rhombohedral LaAlO3 (R-3c), N on O's site next to N on O's site | r²SCAN (remark: the host may rearrange around N_O(+2)) | binding energy Eb (positive means attraction) for N_O^{+2} + N_O^{+2} ⇌ (N_O-N_O)^{+4}: 3.56 eV | binding energy Eb (positive means attraction) for N_O^{0} + N_O^{+2} ⇌ (N_O-N_O)^{+2}: 3.15 eV